Simulation summary

At the HSE06 on r2SCAN geometries level, a Zn atom (bonded to 4 O; 3.61 Å from the defect) at an O vacancy (charge 0; the missing O was bonded to 2 Ga and 1 Zn; nearest metals Ga at 1.7 Å, Zn at 1.7 Å, Ga at 2.4 Å, Ga at 3.2 Å and Ga at 3.5 Å) in non-crystalline Ga-Zn oxide of metal composition Ga:Zn = 2:1 (remark: such values missed their lab check; a learned potential made the glass) shows a ⁶⁷Zn NQCC (C_Q) of -17.8 MHz.
At the r2SCAN+rVV10 level, polar orthorhombic (Pca21) ZrO2 with La on 6.25% of the cation sites and compensating vacancies on 1.56% of the O sites (clamped to the polar phase's (001) plane at +1% biaxial strain, in its own lowest orientation, one quasi-random Zr30La2O63 cell) shows an effective coordination number of La of 6.5, an average bond distance of La to its bonded neighbors of 2.399 Å, an effective coordination number of Zr of 6.5, an average bond distance of Zr to its bonded neighbors of 2.146 Å, an effective coordination number of O of 3.3 and an average bond distance of O to its bonded neighbors of 2.151 Å.